We ran HSE03 on NiAuSn2 (Pmmn) and found that its calculated band gap Eg is 0.00 eV.